{"compound": "AgCuZn2", "space_group": "I-4m2", "system": "(100) surface, 9.3 Å film", "method": "DFT (PBEsol)", "work function [eV]": 4.39}